DFT results

Within LAK on r2SCAN geometries, an In atom (bonded to 5 O; 3.72 Å from the defect) at an O vacancy holding two H (charge 0; as two H on metals; the missing O was bonded to 2 Ga and 1 Zn; nearest metals Ga at 1.7 Å, Ga at 1.9 Å, Zn at 3.4 Å, In at 3.9 Å and Ga at 4.1 Å) in amorphous InGaZnO4 of low density (5.24 g/cm³) (remark: such values missed their lab check, which had only other elements; a learned potential made the glass) is found to have a quadrupole coupling C_Q of ¹¹⁵In of 142 MHz.
gaseous SiMe2Ph (name: dimethyl(phenyl)silicon) was studied in ωB97M-V//ωB97X-D3(BJ), where its change in the cation's energy on relaxing from the neutral's geometry equals -0.96 eV and its change in the anion's energy on relaxing from the neutral's geometry equals -0.50 eV.
Within ωB97M-V/SMD//B3LYP-D4, the second intermediate in the aqueous cleavage of the Si-O bond of Si(OH)3-OCH3 (a cluster model of deposited SiO2) by water (3 further explicit waters, in pure water, associative path; at this point: adduct) is found to have a Si-O Wiberg bond order (bond to the leaving group) of 0.30, an intrinsic atomic orbital charge on the central Si of 1.89 e and an intrinsic atomic orbital charge on the leaving O of -0.57 e.
Within LAK with a full core hole on r2SCAN geometries, the O atom (of those within 4 Å) whose 1s level changes most at an O vacancy (charge +2) in non-crystalline In–Ga–Zn oxide with [In]:[Ga]:[Zn] = 10:1:1 (remark: such values missed their lab check; a learned potential made the glass; some sites aren't minima in HSE06; some sites include a lasting rearrangement of the glass) is found to have a shift of the onset of the O K-edge absorption (relative to the same atom without the defect, mean over 16 sites) of -0.19 eV, a shift of the onset of the O K-edge absorption (relative to the same atom without the defect, lowest of 16 sites) of -0.95 eV, a shift of the onset of the O K-edge absorption (relative to the same atom without the defect, highest of 16 sites) of 0.26 eV, a scatter (1σ) of the shift of the onset of the O K-edge absorption (over 16 sites) of 0.40 eV, a shift of the onset of the O K-edge absorption (relative to the same atom without the defect, mean over the 3 sites where it's bonded to 3 In and 1 Zn) of -0.05 eV and a shift of the onset of the O K-edge absorption (relative to the same atom without the defect, mean over the 6 sites where it's bonded to 4 In) of -0.14 eV.
CHOH* → HCO* + H* on the Al-terminated RuAl(100) surface was studied in rev-vdW-DF2 (remark: not checked against measurements), where its reaction energy (each species adsorbed separately) equals -0.81 eV.
Within ωB97X-D3(BJ), the product-side complex on the gas-phase pathway from MoOF4 + SiCl(OSiH3)3 to MoOClF3 + SiF(OSiH3)3 (singlet; second reactant: a molecular model of a chloride; surface modeled: silica) is found to have a Mo-F distance (bond that the reaction breaks) of 2.46 Å, a Mo-F Mayer bond order (bond that the reaction breaks) of 0.16, a Si-Cl distance (bond that the reaction breaks) of 4.11 Å, a Si-Cl Mayer bond order (bond that the reaction breaks) of 0.00, a Mo-Cl distance (bond that the reaction forms) of 2.27 Å and a Mo-Cl Mayer bond order (bond that the reaction forms) of 1.11.
Within ωB97M-V without VV10//ωB97X-D3(BJ), gaseous GeBr2 (name: dibromogermylene) (remark: not checked against measurements) is found to have a mean static electronic polarizability of 11.5 Å³.
N on O's site next to N on O's site in monoclinic HfO2 [P21/c] (charge -1, spin 1/2, on the O site with 4 Hf at a mean 2.20 Å and the O site with 4 Hf at a mean 2.20 Å, about Ci symmetry, nucleus: O with 4 Hf at 2.14 to 2.26 Å, 2.78 Å from the atom with the most spin, mean of 2 alike) was studied in r2SCAN on HSE06 geometries (remark: this charge is never the stable one; the sign means little, as η is near 1), where its quadrupole coupling eQVzz/h of ¹⁷O equals 0.67 MHz.
C on O's site next to interstitial H in HfZrO4 [Pc] (polar orthorhombic phase, Hf and Zr in alternate (001) planes, charge -3, at a 4-fold site of O, C1 symmetry, local vibrational mode: the highest of 4) was studied in HSE06 at r2SCAN's lattice (remark: the structure may be metastable in r2SCAN), where its harmonic wavenumber equals 1516 cm-1.
the gas-phase dissociation LaMe2(OH) → LaMe2 + OH was studied in B2GP-PLYP-D3(BJ)//ωB97X-D3(BJ) (remark: not checked against measurements), where its bond dissociation energy at 0 K equals 5.25 eV.
Within harmonic transition-state theory on optB88-vdW//rev-vdW-DF2, CH3CC_ad → CH2CC_ad + H_ad on δ-Ni2Si (100) (Ni-terminated, axes b < a < c) (remark: the same calculation in rev-vdW-DF2 missed its lab check on barriers) is found to have a log10 of the forward rate constant in s⁻¹ (200 °C) of 1.9, a log10 of the forward rate constant in s⁻¹ (300 °C) of 3.5, a log10 of the forward rate constant in s⁻¹ (400 °C) of 4.6 and a log10 of the backward rate constant in s⁻¹ (300 °C, per site at unit coverages) of 8.4.
Within r²SCAN, vacancy-mediated Ga diffusion on the Ir sublattice in iridium (Ir) (path: the lowest for long-range travel) (remark: the same calculation in PBEsol missed its lab check) is found to have a migration volume (positive if pressure raises the barrier) of 2.5 Å³, a slope of the migration barrier with tensile biaxial strain in the (111) plane (minimum over orientations) of -157 meV/%, a slope of the migration barrier with tensile biaxial strain in the (111) plane (maximum over orientations) of -60 meV/%, a slope of the migration barrier with tensile strain under uniaxial stress along [100] (minimum over orientations) of -143 meV/% and a slope of the migration barrier with tensile strain under uniaxial stress along [100] (maximum over orientations) of 33 meV/%.
Within PBEsol ΔSCF on r2SCAN+rVV10 geometries, an N atom (in C7H10HfN; bonded to 2 C and Hf; accepting an H bond from O) of the adsorbed product of the step O-Hf(C5H5)(NMe2)2* → O-Hf(C5H5)(NMeCH2)* + HNMe2 (earlier: HfCp(NMe2)3 binds at O-H and loses NMe2 as HNMe2) on low-cristobalite SiO2 (101) facet terminated by single silanols at 4.9/nm² (coverage 0.61 per nm²) (remark: not checked against measurements; the product may have lower forms) is found to have a core-level N 1s binding-energy shift (relative to N bonded to 2 C and Hf in gaseous HfCp(NMe2)3) of -0.23 eV.
a Pbcn ZrO2 (011) slab in vacuum (8 cation layers) (indexed on a 5.0 × 5.6 × 5.2 Å cell, with 3 H2O taken up on each face per 38 Å² cell) was studied in one-shot HSE06 on r2SCAN+rVV10 orbitals and geometries (remark: not checked against measurements), where its energy of the crystal that it was cut from relative to the bulk monoclinic (P21/c) phase equals 108.6 meV per cation.
the decomposition of the PO adsorbate to O and P adatoms on mixed Ni/Si-terminated NiSi(111) was studied in RPBE//rev-vdW-DF2 (remark: not checked against measurements), where its reaction energy (each species adsorbed separately) equals -0.69 eV.
Within HSE06 on r2SCAN+rVV10 geometries, a (100) superlattice of rutile TiO2 and GeO2 (7 and 1 cation planes in turn, stress-free, space group P2/m) (remark: not checked against measurements) is found to have a calculated band gap of 3.33 eV.